DFT results

Compound	Symmetry	Theory	Mean electron mass [electron masses]
Al4 As5 In4 P3	Cm	PBEsol	0.08